[MACE-MPA-0 (machine-learned potential)] In5Ir in I4/mcm, No. 140, neutral In monovacancy (V_In) (9-fold site), iridium-rich, 24 atoms/cell: defect formation energy = 0.12 eV
[GGA-PBEsol] Ga3In4Te6Se in P-1, No. 2, neutral Te on the Ga site (Te_Ga) (site 1 of 2), 28-atom supercell, referenced to the pure elements: defect formation energy = 0.73 eV
[r²SCAN] Au in R-3m, No. 166, neutral interstitial O (O_i), 27-atom supercell, referenced to the pure elements (remark: doubtful: it includes the strain energy of another functional's geometry): defect formation energy = 1.57 eV
[MACE-MPA-0 (machine-learned potential)] Zr3La4O12 in R-3, No. 148, neutral La on the Zr site (La_Zr) (site 2 of 2), 38-atom supercell, referenced to the pure elements: defect formation energy = 1.63 eV
[HSE] Zr4TiNbN6 in P3m1, neutral N vacancy (site 6 of 6), 48-atom cell, from the pure elements (remark: doubtful: it includes the strain energy of another functional's geometry): defect formation energy = 3.15 eV
[SevenNet-l3i5 (machine-learned potential)] SrMg2Ti2O7 in Imm2, neutral Mg-on-Ti antisite, 24-atom cell, from the pure elements: defect formation energy = 5.82 eV
[rev-vdW-DF2] Zr3Hf5C8 in P3m1, No. 156, neutral C monovacancy (V_C) (site 8 of 8), 48-atom supercell, referenced to the pure elements (remark: doubtful: it includes the strain energy of another functional's geometry): defect formation energy = 1.07 eV
[LDA] Hg6ZnSe3Te4 in Cm, neutral Se-on-Te antisite (site 2 of 4), 42-atom cell, from the pure elements (remark: doubtful: it includes the strain energy of another functional's geometry): defect formation energy = -0.01 eV
[r2SCAN+rVV10] Co4Ca2Ge3P in P4mm, No. 99, neutral Ge on the P site (Ge_P), 40-atom supercell, referenced to the pure elements (remark: doubtful: it includes the strain energy of another functional's geometry): defect formation energy = 1.22 eV
[GGA-PBEsol] TiYNO2 in I212121, No. 24, neutral Ti monovacancy (V_Ti), 40-atom supercell, referenced to the pure elements: defect formation energy = 7.95 eV
[GGA-PBEsol] Ga4Al2PAs5 in P1, neutral As-on-Al antisite (site 1 of 2), 24-atom cell, from the pure elements: defect formation energy = 2.29 eV
[rev-vdW-DF2] TiMoTe4 in P-6m2, No. 187, neutral Mo monovacancy (V_Mo), 24-atom supercell, referenced to the pure elements: defect formation energy = 2.95 eV
[GGA-PBEsol] ScZr7 in Immm, neutral O interstitial, 24-atom cell, Zr-rich: defect formation energy = -5.82 eV
[HSE] Pd8Ca3Ba in P3m1, No. 156, neutral Ca on the Pd site (Ca_Pd) (site 1 of 4), 36-atom supercell, referenced to the pure elements (remark: doubtful: it includes the strain energy of another functional's geometry): defect formation energy = 0.81 eV
[LDA] GaZnBa in Pnma, No. 62, neutral native Zn interstitial (Zn_i), 24-atom supercell, referenced to the pure elements (remark: doubtful: it includes the strain energy of another functional's geometry): defect formation energy = 0.51 eV
[GGA-PBEsol] Ti10AuSb5 in C2, neutral Sb vacancy (next to 2 Au and 8 Ti), 32-atom cell, from the pure elements: defect formation energy = 3.15 eV
[r²SCAN] V3Al in Fm-3m, neutral Al vacancy, 32-atom cell, V-rich: defect formation energy = 2.28 eV
[optB88-vdW] ScYSe2 in P-3m1, No. 164, neutral Sc on the Y site (Sc_Y), 36-atom supercell, referenced to the pure elements (remark: doubtful: it includes the strain energy of another functional's geometry): defect formation energy = 0.34 eV
[LDA] Sr3Si5 in P31m, neutral H interstitial, 24-atom cell, from the pure elements (remark: doubtful: it includes the strain energy of another functional's geometry): defect formation energy = -0.17 eV
[r²SCAN] TaCs2Br6 in Fm-3m, No. 225, neutral Ta monovacancy (V_Ta), 36-atom supercell, referenced to the pure elements: defect formation energy = 3.58 eV
[LDA] Ru2NiB2 in P4/mbm, neutral B vacancy, 40-atom cell, from the pure elements (remark: doubtful: it includes the strain energy of another functional's geometry): defect formation energy = 0.98 eV
[GGA-PBEsol] Au2RhY in P4/mmm, No. 123, neutral Au monovacancy (V_Au), 32-atom supercell, referenced to the pure elements (remark: doubtful): defect formation energy = 1.43 eV
[r²SCAN] UBC in Cmcm, No. 63, neutral native B interstitial (B_i), 24-atom supercell, referenced to the pure elements: defect formation energy = 1.72 eV
[HSE] HfSc2Mg in R-3m, No. 166, neutral Hf monovacancy (V_Hf), 36-atom supercell, referenced to the pure elements (remark: doubtful: it includes the strain energy of another functional's geometry): defect formation energy = 2.19 eV
[r²SCAN] Cu2PdSc8 in C2/m, No. 12, neutral Cu on the Sc site (Cu_Sc) (site 1 of 4), 33-atom supercell, referenced to the pure elements: defect formation energy = 0.30 eV
[GGA-PBEsol] Ga4In3P3As4 in R3m, No. 160, neutral In on the Ga site (In_Ga) (site 4 of 4), 42-atom supercell, referenced to the pure elements (remark: doubtful: it relaxed to a cell whose proportions differ from the given one's by over 8%): defect formation energy = 0.30 eV
[HSE] In4Ir4Ba3 in I-42m, No. 121, neutral Ir on the In site (Ir_In), 33-atom supercell, referenced to the pure elements (remark: doubtful: it includes the strain energy of another functional's geometry): defect formation energy = 1.19 eV
[AM05] Sc5YN6 in P4/mmm, No. 123, neutral Y on the Sc site (Y_Sc) (site 3 of 3), 48-atom supercell, referenced to the pure elements (remark: doubtful: it includes the strain energy of another functional's geometry): defect formation energy = 0.61 eV
[r²SCAN] AlNiRuNb in I-4m2, No. 119, neutral Ru on the Nb site (Ru_Nb), 32-atom supercell, referenced to the pure elements: defect formation energy = 0.85 eV
[HSE] Mg14MnBi in P-6m2, neutral Mn-on-Mg antisite (next to 10 Mg and 2 Mn), 32-atom cell, from the pure elements (remark: doubtful: it includes the strain energy of another functional's geometry): defect formation energy = 0.24 eV
[PET-OMat-S (machine-learned potential)] ZnPd3O6 in Cmmm, No. 65, neutral Pd monovacancy (V_Pd) (4-fold site), 40-atom supercell, referenced to the pure elements: defect formation energy = 3.09 eV
[LDA] ZnSc3Ca3S8 in R-3m, No. 166, neutral native S interstitial (S_i), 60-atom supercell, referenced to the pure elements (remark: doubtful: it includes the strain energy of another functional's geometry): defect formation energy = 0.54 eV